Calculated properties

* In<sub>5</sub>P<sub>2</sub>As<sub>2</sub>Sb (No. 160): hybrid DFT (HSE06) formation energy -0.29 eV per atom
* MgScAu<sub>2</sub> (No. 225): DFT-PBEsol formation energy -0.76 eV per atom
* Zr<sub>2</sub>V<sub>2</sub>C<sub>3</sub>Si (No. 44): DFT (r2SCAN) formation energy -0.30 eV per atom
* Pt<sub>5</sub>Tl (No. 65): PET-OMat-S (machine-learned potential) formation energy 0.01 eV per atom
* calcium nickel nitride (No. 131): SevenNet-l3i5 (machine-learned potential) formation energy -0.71 eV per atom
* Ag<sub>2</sub>InGaSe<sub>4</sub> (No. 121): DFT (r2SCAN) formation energy -0.52 eV per atom
* Ti<sub>2</sub>HgI<sub>2</sub>Br<sub>2</sub> (No. 12): DFT-PBEsol formation energy -0.94 eV per atom
* ScLiSTe (R-3m): DFT (r2SCAN) formation energy -1.58 eV per atom
* LiSnP (R-3m): hybrid DFT (HSE06) (remark: doubtful: it includes the strain energy of another functional's geometry) formation energy -0.36 eV per atom
* LuTaN<sub>2</sub>O (No. 42): hybrid DFT (HSE06) formation energy -1.91 eV per atom
* NaLi5H4At2 (C222): DFT-PBEsol formation energy -0.59 eV per atom
* HfMoTi<sub>2</sub>S<sub>8</sub> (No. 156): rVV10 formation energy -1.29 eV per atom
* InAlAsP (No. 59): DFT (r2SCAN) (remark: doubtful: it includes the strain energy of another functional's geometry) formation energy -0.21 eV per atom
* TiIrRhGa (I-4m2): SOGGA formation energy -0.86 eV per atom
* TiGeO<sub>4</sub> (No. 31): DFT-PBEsol formation energy -2.43 eV per atom
* Cu4Cd2SiGeS8 (Pm): DFT (r2SCAN) formation energy -0.60 eV per atom
* PdPtGe<sub>2</sub>S<sub>4</sub>Se<sub>2</sub> (No. 8): r2SCAN+rVV10 formation energy -0.45 eV per atom
* Cu<sub>2</sub>CdCl<sub>4</sub> (No. 111): DFT (r2SCAN) formation energy -0.87 eV per atom
* Li<sub>2</sub>Mg<sub>2</sub>SbP (No. 99): DFT (r2SCAN) formation energy -0.65 eV per atom
* Cs<sub>2</sub>PbClBr<sub>5</sub> (No. 107): r2SCAN+rVV10 formation energy -1.55 eV per atom
* In<sub>4</sub>AlP<sub>4</sub>As (No. 44): BEEF-vdW (remark: doubtful: it includes the strain energy of another functional's geometry) formation energy -0.28 eV per atom
* TiHfW<sub>2</sub>N<sub>4</sub> (No. 25): hybrid DFT (HSE06) (remark: doubtful: it includes the strain energy of another functional's geometry) formation energy -0.91 eV per atom
* Ti<sub>2</sub>GaN (No. 194): MS2 (remark: doubtful: it includes the strain energy of another functional's geometry) formation energy -1.28 eV per atom
* Sn2Te3 (P-3m1): RPA@r2SCAN (remark: doubtful: it includes the strain energy of another functional's geometry) formation energy -0.18 eV per atom
* Y4Fe4BC3 (I4mm): r2SCAN+rVV10 formation energy -0.19 eV per atom
* RuCu8 (I4/mmm): MACE-MPA-0 (machine-learned potential) formation energy 0.12 eV per atom
* ZrC2 (P6/mmm): AM05 formation energy 0.59 eV per atom
* Sc2AsO (R-3m): TM formation energy -2.04 eV per atom
* NiZnAl (No. 131): SCAN formation energy -0.39 eV per atom
* TaMoW<sub>8</sub> (No. 2): PET-MAD-S 1.6 (machine-learned potential) formation energy -0.04 eV per atom
* VAu3 (I4/mmm): hybrid DFT (HSE06) (remark: not the ground state) formation energy -0.18 eV per atom
* MoRu3 (P63/mmc): DFT (LDA) (remark: doubtful: it includes the strain energy of another functional's geometry) formation energy -0.05 eV per atom